Simulation summary

Within TASK on r²SCAN+rVV10 geometries, a short-circuited capacitor of tetragonal P4mm BaTiO$_{3}$(001) with O-terminated RuO$_{2}$(110) electrodes (11 cation planes thick, ending in BaO, rutile RuO2 strained to fit the film, single domain) (remark: the same calculation in HSE06 missed its lab check; an interface reacted; sensitive to spin) is found to have an electron Schottky barrier height with polarization pointing away from the interface of 1.05 eV, an E$_{C}$ − E$_{F}$ at the interface that the polarisation points towards of 0.94 eV, a hole barrier height for polarization directed away from the interface of 1.55 eV and a hole barrier height for polarization directed toward the interface of 1.66 eV.
Within LDA on r²SCAN+rVV10 geometries, (001)-oriented polar orthorhombic Hf$_{0.5}$Zr$_{0.5}$O$_{2}$ (space group Pca2_1) between short-circuited (110)-oriented molybdenum electrodes (monodomain layer 8 cation planes thick, ordered cation sublattice, +1% strain along both in-plane axes, abrupt junctions, bcc Mo strained to be commensurate with the layer, P taken as the difference from cubic fluorite) (remark: the same calculation in HSE06 missed its lab check) is found to have an electron Schottky barrier height with polarization pointing away from the interface of 1.29 eV, an E$_{C}$ − E$_{F}$ at the interface that the polarisation points towards of 0.94 eV, a hole barrier height for polarization directed away from the interface of 2.70 eV and a hole barrier height for polarization directed toward the interface of 3.05 eV.